formula & case & method & remark & ¹⁷O QCC (C_Q) [MHz] \\
\hline
reduced-density amorphous InGaZnO₄ (ρ = 5.53 g cm⁻³) & O atom (bonded to 1 In and 2 Ga; 2.67 Å from the defect) at an O vacancy holding one H (charge -1; as H on metal; the missing O was bonded to 2 In, 1 Ga and 1 Zn; nearest metals Zn at 1.6 Å, In at 2.0 Å, In at 2.7 Å, Ga at 3.3 Å and Zn at 3.4 Å) & LAK on r2SCAN geometries & such values missed their lab check; a learned potential made the glass; metals trap two of the electrons, and in HSE06 such forms are almost never as stable as charge +1; includes a lasting rearrangement of the glass; the sign means little, as η is near 1 & -3.40 \\